At the r2SCAN+rVV10 level, the reaction Mo(CO)6 → Mo(CO)5* + CO on SiO2(101) (α-cristobalite, 4.9 single SiOH/nm²) (1.63 nm² periodic slab model) shows a Bader charge of the reacting O atom at the transition state of -1.46 e, a Bader charge of the reacting Mo atom at the transition state of 1.46 e and a Bader charge of the reacting C atom at the transition state of 1.13 e.
According to r2SCAN+rVV10, the reaction O-H* + HfCl4 → O-HfCl3* + HCl at a full inhibitor layer of dichlorodimethylsilane (bound by SiMe2Cl2 + H* → SiC2H6Cl* + HCl; 3.3 per nm²), less one molecule per cell, on amorphous HfO2 surface with an OH density of 6.7 nm⁻² (1.19 nm² periodic slab model) (remark: one patch of a glass that a learned potential made) has a Bader charge of the reacting O atom at the transition state of -1.30 e, a Bader charge of the reacting H atom at the transition state of 0.38 e, a Bader charge of the reacting Hf atom at the transition state of 2.48 e and a Bader charge of the reacting Cl atom at the transition state of -0.38 e.